Computed values

r2SCAN ΔSCF on r2SCAN+rVV10 geometries run on bixbyite (Ia-3) In2O3 with a hydroxylated (111) face carrying bridging OH at an areal density of 3.4 nm⁻², surface In atom (bonded to 5 O, and to O of the adsorbate; 1.4 Å below the adsorbate-free surface's top heavy atom; one of 2 alike) beside reacted HCOOH (split into CHO2 (on In) and H (on O)), surface concentration Γ = 0.56 nm⁻² (remark: other products may be lower) finished: core-level In 3d5/2 binding-energy shift (relative to the substrate's own line) = 0.27 eV, initial-state part of the In 3d5/2 shift (relative to the substrate's own line) = 0.15 eV, final-state (screening) part of the In 3d5/2 shift (relative to the substrate's own line) = 0.12 eV